First-principles data

Formula; Space group; Method; Result
C2H4K2N2O5; P2_1/c; r²SCAN+rVV10; "m* of holes at 5° from the normal to (100) 6.3 m_e; m_h* along b 20 m_e; hole effective mass at 5° from the c axis 36 m_e"
RbKThCl6; P-31c; r²SCAN+rVV10; "in-plane (ab) hole effective mass 16 m_e; hole mass parallel to the c-axis 4.3 m_e"
RbNaHfF6; P-31c; r2SCAN meta-GGA; "in-plane (ab) hole effective mass 43 m_e; hole mass parallel to the c-axis 30 m_e"
NaTlCrO4; P2_1/m; r2SCAN meta-GGA; "hole effective mass at 2° from the c axis 0.92 m_e; m* of holes at 2° from the normal to (100) 1.7 m_e; m_h* along b 5.8 m_e"
CsK2Ca2Cl7; I4/mmm; r²SCAN+rVV10; "in-plane (ab) hole effective mass 5.6 m_e; hole mass parallel to the c-axis 6.1 m_e"
GaCr5S8; Cm; r2SCAN meta-GGA; "hole effective mass at 8° from the c axis 1.9 m_e; m_h* along b 2.6 m_e; m* of holes at 8° from the normal to (100) 3.0 m_e"
strontium nickel tungstate; I4/m; r²SCAN+U; in-plane (ab) hole effective mass 1.8 m_e
Cs2Ru(NO)(C2O4)Cl3; P-1; r2SCAN meta-GGA; hole eff. mass (9° from a) 32 m_e